First-principles data

free-standing monolayer 1H-WSe2 with one Se vacancy in the upper face, in a periodic sheet of 80 atoms by r2SCAN+rVV10 -> highest filled level relative to the vacuum (upper face) -5.37 eV, lowest empty level relative to the vacuum (upper face) -4.03 eV
AlTa2C MAX phase, r2SCAN structure by r2SCAN + spin-orbit coupling -> ρ₀λ product along a (constant mean free path approximation) 10.4 ×10⁻¹⁶ Ω m², ρ₀λ product along c (constant mean free path approximation) 54.0 ×10⁻¹⁶ Ω m², constant-mean-free-path ρλ (harmonic mean over the three principal axes) 14.3 ×10⁻¹⁶ Ω m²
(Ca, Zr) co-doped layered hexagonal AlN with 12.5% Ca and 12.5% Zr on the cation sites, layers held flat, stress-free, one quasi-random Al36Ca6Zr6N48 cell by r2SCAN+rVV10 -> ECN(N) 4.1, d_mean(N), bond length 1.994 Å
one Ru atom inserted into a silicon-rich a-SiN:H network containing 13% hydrogen, charge +4, Fermi level at mid-gap, mean over cells' lowest sites by HSE06 on r2SCAN geometries (remark: not checked against measurements; the glass is a bond-switching model) -> formation energy with μ_Ru set to the energy of an isolated Ru atom 0.73 eV